Computed values

Crystal, Space group, Theory, Result
tetragonal Mo5V3, P4/mmm, r2SCAN+rVV10, calculated Eg 0.00 eV
tetragonal BiLi2O4Tl, I-42m, DFT-LDA, calculated lowest direct bandgap 1.752 eV